DFT results

According to r2SCAN+rVV10, the 4-cation-layer rutile (P42/mnm) GeO2(110) slab in vacuum (cell: 2×1, cell area: 36 Å², HF uptake: 2 per face per cell) (remark: not checked against measurements) has a mean bond length of F bound to 1 cation (at the surface) of 1.78 Å, a mean Bader charge of F bound to 1 cation (at the surface) of -0.73 e, a mean bond length of O bound to 3 cations (at the surface) of 1.89 Å, a mean Bader charge of O bound to 3 cations (at the surface) of -1.29 e, a mean bond length of OH bound to 2 cations (at the surface) of 1.93 Å and a mean Bader charge of OH bound to 2 cations (at the surface) of -0.58 e.